Computed values

Ca2CdSbBi (Cmc21), (100) surface, 4.7 Å film; DFT (PBEsol); surface energy 0.74 J/m2
Zr15TaAu4C8As4 (P3m1, no. 156); DFT (r2SCAN); density of states within about 0.4 eV of the Fermi level 0.489 states/eV per atom
Mg2Hf2Ti (I4/mmm), Cu substituting for Mg, 1 in 10; DFT (r2SCAN); lattice constant a 3.038 Å; lattice constant c 22.38 Å; mean distance from the doped site to its 12 nearest neighbours 3.072 Å; change in volume per atom -2.705 %
TaMo6 (R-3m, no. 166); vdW-DF2 (remark: doubtful: it includes the strain energy of another functional's geometry); energy of formation -0.01 eV/atom